First-principles data

DFT-r2SCAN predicts that Gd₂Sc₂Si₂C (I4/mmm) has a quadrupole coupling size (Sc) of 60.7 MHz, a highest NQR line (Sc) of 13.0 MHz, a field gradient Vzz (Si) of -0.77 ×10²¹ V/m², a field gradient's asymmetry (Si) of 0.12, a field gradient Vzz (C) of 0.86 ×10²¹ V/m² and a field gradient's asymmetry (C) of 0.00.
r²SCAN+U gives NaPuMoO₄(SO₄) (I4̄) a quadrupole coupling size (Mo) of 2.95 MHz, a highest NQR line (Mo) of 0.882 MHz, a field gradient Vzz (S) of 0.88 ×10²¹ V/m², a field gradient's asymmetry (S) of 0.19, a quadrupole coupling size (S) of 1.47 MHz and a highest NQR line (S) of 0.740 MHz.
DFT-r2SCAN gives NbV₂Rh (P4₂/mmc) a quadrupole coupling size (V) of 1.39 MHz, a highest NQR line (V) of 0.295 MHz, a field gradient Vzz (Rh) of 0.65 ×10²¹ V/m² and a field gradient's asymmetry (Rh) of 0.38.
r²SCAN+rVV10 predicts that Ba₆Zn₂Ga (Fmmm) has a quadrupole coupling size (Ga) of 0.363 MHz and a highest NQR line (Ga) of 0.185 MHz.
r²SCAN+rVV10 gives GeS (P2₁/m) a quadrupole coupling size (S) of 5.74 MHz and a highest NQR line (S) of 3.17 MHz.
DFT-r2SCAN gives CaAu₂Ge (Cmcm) a quadrupole coupling size (Ge) of 15.7 MHz and a highest NQR line (Ge) of 2.47 MHz.
r²SCAN+U predicts that RbAc2CoO5 (P4/mbm) has a quadrupole coupling size (Co) of 162 MHz, a highest NQR line (Co) of 34.6 MHz, a field gradient Vzz (Ac) of 25.8 ×10²¹ V/m² and a field gradient's asymmetry (Ac) of 0.06.
DFT-r2SCAN predicts that MgInSi (P2₁/m) has a quadrupole coupling size (In) of 280 MHz, a highest NQR line (In) of 46.2 MHz, a field gradient Vzz (Si) of -1.52 ×10²¹ V/m² and a field gradient's asymmetry (Si) of 0.17.
DFT-r2SCAN predicts that NbNi₉Sb₂ (P4/mmm) has a quadrupole coupling size (Sb) of 33.3 MHz and a highest NQR line (Sb) of 9.99 MHz.
r²SCAN+rVV10 gives Y8Ge3AsTe4 (R-3m) a quadrupole coupling size (As) of 8.51 MHz and a highest NQR line (As) of 4.26 MHz.
DFT-r2SCAN predicts that HfPd2Bi (P4/mmm) has a quadrupole coupling size (Pd) of 123 MHz, a highest NQR line (Pd) of 36.8 MHz, a field gradient Vzz (Bi) of -47.1 ×10²¹ V/m², a field gradient's asymmetry (Bi) of 0.00, a quadrupole coupling size (Bi) of 481 MHz and a highest NQR line (Bi) of 80.2 MHz.
DFT-r2SCAN gives BaMgGaAl₂ (Imm2) a quadrupole coupling size (Mg) of 5.59 MHz, a highest NQR line (Mg) of 1.66 MHz, a field gradient Vzz (Ga) of 1.89 ×10²¹ V/m², a field gradient's asymmetry (Ga) of 0.95, a quadrupole coupling size (Ga) of 7.82 MHz and a highest NQR line (Ga) of 4.46 MHz.